First-principles data

formula  system  functional  remark  bond dissociation energy at 0 K [eV]
WOF4(AsH3) → WOF3(AsH3) + F (gas phase)  -  r²SCAN-D4//ωB97X-D3(BJ)  not checked against measurements  5.41
gas-phase dissociation BMe2Et → BMeEt + CH3  -  PBE0-D3(BJ)//ωB97X-D3(BJ)  not checked against measurements  4.27
removal of CO from gaseous MoH(CO)5 to leave MoH(CO)4  -  ωB97M-V//ωB97X-D3(BJ)  not checked against measurements  1.44
the gas-phase dissociation LuH3 → LuH2 + H  -  CCSD(T)//ωB97X-D3(BJ)  not checked against measurements  3.09
gas-phase dissociation Sn(CH2tBu)Cl3 → SnCl3 + CH2tBu  -  r²SCAN-D4//ωB97X-D3(BJ)  not checked against measurements  2.57
MoO2HCl → MoO2Cl + H (gas phase)  -  CCSD(T)//ωB97X-D3(BJ)  not checked against measurements; some of this molecule's thresholds have a large triples correction  2.98
dissociation of gaseous BiCl into Bi and Cl atoms  -  CCSD(T)//ωB97X-D3(BJ)  not checked against measurements  2.93
the gas-phase dissociation CoCl2(NH3) → CoCl(NH3) + Cl  -  PBE0-D3(BJ)//ωB97X-D3(BJ)  not checked against measurements  3.70
gas-phase dissociation HfCpH2 → HfH2 + Cp  -  ωB97M-V//ωB97X-D3(BJ)  not checked against measurements; spin-contaminated  4.76
removal of SH from gaseous AlCl2(SH) to leave AlCl2  -  PBE0-D3(BJ)//ωB97X-D3(BJ)  not checked against measurements  3.87
O3 → O2 + O (gas phase)  parent molecule: ozone  r²SCAN-D4//ωB97X-D3(BJ)  not checked against measurements  0.89
the gas-phase dissociation NSi2H6 → SiH3N + SiH3  parent molecule: disilylaminyl radical  B2GP-PLYP-D3(BJ)//ωB97X-D3(BJ)  not checked against measurements  4.03
gas-phase dissociation InH(NMe3) → InH + NMe3  -  r²SCAN-D4//ωB97X-D3(BJ)  not checked against measurements  0.57
gas-phase dissociation In(acac)3 → In(acac)2 + acac  acac: acetylacetonato  PBE0-D3(BJ)//ωB97X-D3(BJ)  not checked against measurements  3.73
gas-phase dissociation Al(vinyl) → Al + C2H3  -  r²SCAN-D4//ωB97X-D3(BJ)  not checked against measurements  3.16
removal of SiH3 from gaseous Al(SiH3)Cl2 to leave AlCl2  -  r²SCAN-D4//ωB97X-D3(BJ)  not checked against measurements  2.78
gas-phase dissociation Hf(MeCp)2Me → Hf(MeCp)Me + MeCp  -  r²SCAN-D4//ωB97X-D3(BJ)  not checked against measurements  4.62
gas-phase dissociation InMe2F → InMe2 + F  -  ωB97M-V//ωB97X-D3(BJ)  not checked against measurements  5.23
reaction S2Cl2(g) → 2 SCl(g)  parent molecule: disulfur dichloride  CCSD(T)//ωB97X-D3(BJ)  not checked against measurements  2.59
removal of OH from gaseous TaCl2(OH) to leave TaCl2  -  B2GP-PLYP-D3(BJ)//ωB97X-D3(BJ)  not checked against measurements; a ground state's spin is unsure  5.47
gas-phase dissociation RhCp2 → RhCp + Cp  -  PBE0-D3(BJ)//ωB97X-D3(BJ)  not checked against measurements  3.72
the gas-phase dissociation ZnCl2(SMe2) → ZnCl2 + Me2S  -  r²SCAN-D4//ωB97X-D3(BJ)  not checked against measurements  0.84
gas-phase dissociation GaMe(dmae) → Ga(dmae) + CH3  dmae: 2-dimethylaminoethoxo  r²SCAN-D4//ωB97X-D3(BJ)  not checked against measurements  1.07
gas-phase dissociation InCl2(StBu) → InCl2 + StBu  -  PBE0-D3(BJ)//ωB97X-D3(BJ)  not checked against measurements  2.84